Computed values

intermetallic CeCo3Al6 (No. 51); DFT-r2SCAN; volume: 15.1 Å³ per atom